First-principles data

hybrid DFT (HSE06) predicts that LaGe2NbO8 (I-4) has a calculated min. direct gap of 4.397 eV and a reciprocal of the direction-averaged inverse hole effective mass of 1.358 m_0.

TPSS gives CaMn2P2 (P-3m1, No. 164) a magnetization M of 0.84 μB per atom.

DFT (r2SCAN) gives Al2LaInSi (I4mm, No. 107) an enthalpy of formation of -0.34 eV atom⁻¹.

DFT-LDA predicts that Zr4SnC2As (P-6m2, No. 187) (remark: doubtful: the average over energy may be far from the value at the Fermi level itself, and can even change the other way) has a density of states within about 0.2 eV of the Fermi energy of 0.288 states/eV per atom.